Simulation summary

| formula | space group | case | method | remark | result |
|---|---|---|---|---|---|
| TiMnTe₄ | P3̄m1 | under +1.5% shear between [112̄0] and [0001] | r2SCAN+rVV10 | - | lowest optical phonon at the zone centre (negative if imaginary) 20.20 cm⁻¹ |
| TlGaCl₆ | R3̄ | - | r2SCAN | - | density 4.244 g/cm³; mean distance to the nearest neighbour 2.411 Å; lattice constant a 6.228 Å; lattice constant c 17.01 Å; mean distance from Cl to its nearest neighbour 2.379 Å |
| Cd₂Hg₃Te₅ | I4̄m2 | - | r2SCAN | - | lattice constant a 4.651 Å; lattice constant c 32.74 Å; density 6.870 g/cm³; mean distance to the nearest neighbour 2.841 Å |
| Cu₂CaSiS₃Se | Cm | - | PBEsol | - | formation energy -0.85 eV/atom |
| Pt₆AuAs | Fm3̄m | - | PBEsol | - | density of states within about 0.2 eV of the Fermi level 0.949 states/eV per atom; shear modulus (Hill average) 42.60 GPa; Young's modulus (Hill average) 120.7 GPa; elastic constant C11 282.8 GPa; elastic constant C12 223.7 GPa; elastic constant C44 54.46 GPa |
| LaAgSb | P6₃/mmc | - | MACE-MPA-0 (machine-learned potential) | - | shear modulus (Hill average) 24.66 GPa; Young's modulus (Hill average) 64.97 GPa; Poisson's ratio (Hill average) 0.318; longitudinal speed of sound in a polycrystal 3.482 km/s; transverse speed of sound in a polycrystal 1.801 km/s; elastic Debye temperature 200.5 K |
| Sr₃CaNi₄C₄ | I4̄2m | - | revTPSS | doubtful: it includes the strain energy of another functional's geometry | formation energy 0.14 eV/atom |
| SnGeO₄ | I4₁md | - | r2SCAN+D3(BJ)-ATM | - | static dielectric constant 14.9 |